First-principles data

We ran harmonic transition-state theory on RPBE//rev-vdW-DF2 on the loss of one Cl atom from adsorbed RhCl₃ to the Rh(111) surface, leaving RhCl₂* and Cl*, at a CO precoverage of 9.9 per nm² (surface cell area 1.01 nm²) (remark: may be too fast, as any rise to the separated fragments isn't counted; the reactant is unbound in this method, so this means little) and found that its log10 of the forward rate constant in s⁻¹ at 200 °C is 13.0, its log10 of the forward rate constant in s⁻¹ at 300 °C is 13.1 and its log10 of the forward rate constant in s⁻¹ at 400 °C is 13.1.
When the recoil ejection of AlCl from the surface of initially bare Al(110), then modified (added Cl: 4.4 per nm²) (kick along the outward normal to the group fragment of 1 Al and 1 Cl as a whole with ligands that it shared with its neighbours, which has 7 Al-Al, 1 Al-Cl and 1 Cl-Al bonds to the surface and whose Al lies 2.12 Å below the highest atom, 0.90 nm² cell at 0 K, one trajectory after a recoil of 3.208 eV) is calculated with r²SCAN molecular dynamics, the kinetic energy of the fragment of 1 Al and 1 Cl along the normal (at 17.05 fs) is 2.48 eV, the kinetic energy of the fragment of 1 Al and 1 Cl along the normal (at 40.2 fs) is 1.42 eV, the kinetic energy of the fragment of 1 Al and 1 Cl along the normal (at 64.8 fs) is 1.29 eV, the kinetic energy of the fragment of 1 Al and 1 Cl along the normal (at 89.43 fs) is 1.17 eV, the kinetic energy of the fragment of 1 Al and 1 Cl along the normal (at 116.7 fs) is 0.94 eV and the kinetic energy of the fragment of 1 Al and 1 Cl along the normal (at 147.87 fs) is 0.64 eV.